NF₃ on clean Ru(0001), coverage 0.99 per nm², intact by rev-vdW-DF2 (remark: at best metastable, as a reacted form is lower in r2SCAN+rVV10) => shortest bond from adsorbate N to surface Ru 1.96 Å